First-principles data

Task: estimate the RPBE result for Ag diffusion along the Σ9 (221)[1-10] STGB in fcc Cu (remark: the same calculation in r2SCAN missed its lab check).
Answer: migration energy of the substitutional silver–copper vacancy complex along [11-4] 0.91 eV, E_m^[1-10] (Ag interstitial/interstitialcy) 0.45 eV and E_m^[11-4] (Ag interstitial/interstitialcy) 0.76 eV